surface-bound Ti(HN(CH3)2)(NH) on TiN(100) with mixed nitrogen–titanium termination was studied in RPBE//rev-vdW-DF2 (remark: the same calculation in rev-vdW-DF2 missed its lab check), where its E_f (vs. Ti(s), CH4(g), NH3(g), H2(g)) equals 2.58 eV.

SiH2Cl adsorbed on Si-terminated tetragonal MoSi2(112) precovered with 4.0 N(CH3)2 per nm² (1.24 nm² cell) was studied in rev-vdW-DF2 (remark: this method missed its lab check on clean surfaces), where its formation energy E_f with respect to gaseous SiH4, HCl and H2 equals -1.21 eV.